Zr3TiPd12 (P-3m1) by HISS => DOS within ~0.4 eV of EF 0.176 states/eV per atom, ΔE_mix vs. P63/mmc TiPd3 and P63/mmc ZrPd3 5.736 meV atom⁻¹
Hf5Si3 (P-31m), Hf-site Pd (15-fold site), 1/30 substitution by r2SCAN => ΔE_sub 1.2 eV
La3Pt7Ag2 (C2/m), neutral Ag-site vacancy, 36-atom supercell, elemental reference states by r2SCAN => formation energy -0.2 eV
CaPtAs (Pmc21), (110) surface plane, 3.9 Å thick by PBEsol => specific surface energy 0.8 J m-2
SrGaSi (P-6m2), (11-20) surface plane, 10.4 Å thick by HSE06 => DOS within ~0.2 eV of EF 0.323 states/eV per atom
Hf2NbCN2 (I4mm), (110) surface plane, 9.0 Å thick by r2SCAN => DOS within ~0.2 eV of EF 0.312 states/eV per atom
Ga2TeS, sheet by r2SCAN+D4 => ionization energy 5.8 eV
Ba4AsBr5 (Immm), (100) surface plane, 9.7 Å thick by r2SCAN => calculated smallest direct gap 1.400 eV
BaHg2 (Imma), Au substituting for Hg, 1 in 16 by LDA => DOS within ~0.4 eV of EF 0.564 states/eV per atom
Mg2Zn2STe3 (Pm), S-site P, 1/4 substitution by r2SCAN+SOC => ΔE_sub 2.4 eV
Zr3Pd4P4 (Immm), P-site Se (8-fold site), 1/12 substitution by PBEsol => ΔE_sub 0.6 eV
δ′-Ti2N (I41/amd), Bi substituting for Ti, 1 in 20 by LDA (remark: doubtful: it includes the strain energy of another functional's geometry) => ΔE_sub 5.5 eV
Cu2CrSe4, Bi substituting for Cu in a sheet, 1 in 8 by SCAN+rVV10 => M_tot per cell 2 μB, largest on-site spin moment 1.783 μB
zirconium tungstate (P-3m1), two-dimensional (2D) nanosheet, 2L by rVV10 => ionization energy 9.0 eV
Cu5Al11 (P4mm), Cu-site Pt (site 2 of 5), with 20% platinum by WC => DOS within ~0.4 eV of EF 0.343 states/eV per atom
Mn2IrRh2PtAlGa (I212121) by LDA (remark: doubtful: it includes the strain energy of another functional's geometry) => ΔEf -0.4 eV per atom
Cu2InAlTe4 (I-4), (100) surface plane, 15.2 Å thick by HISS+SOC => calculated band gap 1.8 eV
IrIn2, slab cut parallel to the (110) plane, about 9 Å thick, with tin in place of the outermost indium by HSE06 => E_vac − EF 4.5 eV
Pt9Ag5Au (Cm) by r2SCAN (remark: doubtful: it includes the strain energy of another functional's geometry) => ΔEf 0.0 eV per atom
Cu2Al3 (P-3m1), Cu-site As, 1/12 substitution by HSEsol => DOS within ~0.4 eV of EF 0.222 states/eV per atom
orthorhombic lanthanum tantalate, La-site Hf, 1/4 substitution by PBEsol => ΔE_sub 1.6 eV
Zr2NbCN2 (I4/mmm), neutral Nb-site vacancy, 30-atom host supercell by r2SCAN => DOS within ~0.4 eV of EF 0.211 states/eV per atom
Cs2TeCl4Br2 (I4/mmm), (100) surface, 15.1 Å film by HSE06 => specific surface energy 0.1 J m-2
CrCo4Ga3 (P4/mmm), Sn substituting for Ga (14-fold site), 16.7% Sn by optB88-vdW (remark: doubtful: the average over energy may be far from the value at the Fermi level itself, and can even change the other way) => spin polarization near the Fermi level 38.28 %
Ta2WMo (P4/mmm), (110) surface plane, 9.1 Å thick by BEEF-vdW => E_vac − EF 4.9 eV
Ni2AgTe3 (P-3m1), neutral Ni self-interstitial, 36-atom supercell, elemental reference states by MACE-MPA-0 (machine-learned potential) => formation energy -0.1 eV
niobium pentoxide (P-1), Nb-site Sn, 1/8 substitution by LDA (remark: doubtful) => calculated largest gap near EF 2.111 eV; vs experiment: undoped Nb2O5 (amorphous): band gap 3.4 eV
Ca3SeC3 (P-6m2) by rSCAN => strong-absorption onset (α = 10 μm⁻¹) 2.281 eV, power reflection coefficient at 589 nm 24.73 %, refractive index n (λ = 589 nm) 2.978, k at 589 nm 0.028, refractive index n (λ = 193 nm) 2.065, k at 193 nm 1.498
indium monotelluride (Fm-3m), In-site Sr, 1/16 substitution by SG4 => DOS within ~0.4 eV of EF 0.440 states/eV per atom
TiSn4S5Se5, two-dimensional (2D) nanosheet by HSE06 => ionization energy 6.5 eV
AlP3 (R-3m), (0001) surface, 9.1 Å film by HSE06 (remark: doubtful: it includes the strain energy of another functional's geometry) => specific surface energy 0.3 J m-2
Sc2GaF9 (P-3m1) by r2SCAN => G_Hill 48.65 GPa, Young's modulus (Voigt–Reuss–Hill average) 126.9 GPa, ΔE_mix vs. Pm-3m ScF3 and Pm-3m GaF3 -8.589 meV atom⁻¹, νH 0.304, longitudinal wave velocity of the polycrystalline aggregate 7.633 km s⁻¹, transverse elastic wave velocity in the polycrystal 4.049 km s⁻¹